compound  space group  functional  remark  result
tetragonal MnFe2PtB2  I41md  DFT (r2SCAN)  -  maximum local magnetic moment 3.04 μB; magnetisation μ0M 0.00 T; unsigned degree of spin polarisation at EF 0.00 %; energy by which FM order is favored over the best competing order -47 meV per magnetic atom
triclinic MnFe6In4AlO18  P1  r2SCAN+U+rVV10  -  maximum local magnetic moment 3.95 μB; magnetisation μ0M 0.00 T; energy by which FM order is favored over the best competing order -79 meV per magnetic atom
monoclinic Ni3VO5  P2/m  r2SCAN+U  -  maximum local magnetic moment 1.70 μB; magnetisation μ0M 0.07 T; energy by which FM order is favored over the best competing order -57 meV per magnetic atom
monoclinic Ni2CoS6  P21/c  DFT (r2SCAN)  the magnetic order is undecided  maximum local magnetic moment 1.25 μB; magnetisation μ0M 0.00 T; energy by which FM order is favored over the best competing order -22 meV per magnetic atom
orthorhombic Gd2MgO4  Cmce  DFT (r2SCAN)  -  maximum local magnetic moment 6.84 μB; magnetisation μ0M 0.00 T; energy by which FM order is favored over the best competing order -5 meV per magnetic atom
monoclinic Fe2ZrS7  Cm  r2SCAN+rVV10  -  maximum local magnetic moment 3.42 μB; magnetisation μ0M 0.01 T; unsigned degree of spin polarisation at EF 5 %
orthorhombic Mn2C  Pnnm  DFT (PBEsol)  -  maximum local magnetic moment 0.87 μB; magnetisation μ0M 0.00 T; unsigned degree of spin polarisation at EF 0.00 %; energy by which FM order is favored over the best competing order -6 meV per magnetic atom
orthorhombic Mn2TeO6  Pbcn  DFT (r2SCAN)  -  maximum local magnetic moment 3.16 μB; magnetisation μ0M 0.00 T; unsigned degree of spin polarisation at EF 0.00 %; energy by which FM order is favored over the best competing order -12.7 meV per magnetic atom
orthorhombic RhVS4  C2221  r2SCAN+rVV10  -  maximum local magnetic moment 0.55 μB; magnetisation μ0M 0.00 T; unsigned degree of spin polarisation at EF 0.00 %; energy by which FM order is favored over the best competing order -6 meV per magnetic atom
cubic Ti6IrCu  Pm-3  DFT (r2SCAN)  -  maximum local magnetic moment 0.34 μB; magnetisation μ0M 0.00 T; unsigned degree of spin polarisation at EF 0.00 %; energy by which FM order is favored over the best competing order -6 meV per magnetic atom
rhombohedral Mn3CSb  R-3m  DFT (r2SCAN)  -  maximum local magnetic moment 3.11 μB; magnetisation μ0M 0.00 T; unsigned degree of spin polarisation at EF 0.00 %; energy by which FM order is favored over the best competing order -185.2 meV per magnetic atom
orthorhombic Ba3Ti2ReO6(BO3)2  Ima2  DFT (r2SCAN)  -  maximum local magnetic moment 1.20 μB; magnetisation μ0M 0.00 T; energy by which FM order is favored over the best competing order -71.5 meV per magnetic atom
monoclinic CeTiGe2  P21/c  DFT (r2SCAN)  the magnetic order is undecided  maximum local magnetic moment 0.89 μB; magnetisation μ0M 0.00 T; unsigned degree of spin polarisation at EF 0.00 %; energy by which FM order is favored over the best competing order -2 meV per magnetic atom
monoclinic CuIr2O5  P2/m  DFT (r2SCAN)  -  maximum local magnetic moment 0.50 μB; magnetisation μ0M 0.00 T; unsigned degree of spin polarisation at EF 0.00 %
Mo2CoNiPt3  Cmcm  DFT (r2SCAN)  the magnetic order is undecided  maximum local magnetic moment 2.18 μB; magnetisation μ0M 0.00 T; unsigned degree of spin polarisation at EF 0.00 %; energy by which FM order is favored over the best competing order 0.0 meV per magnetic atom
Ti6Ni5Ga  P-1  DFT (r2SCAN)  the magnetic order is undecided  maximum local magnetic moment 0.66 μB; magnetisation μ0M 0.18 T; unsigned degree of spin polarisation at EF 19 %; energy by which FM order is favored over the best competing order 1 meV per magnetic atom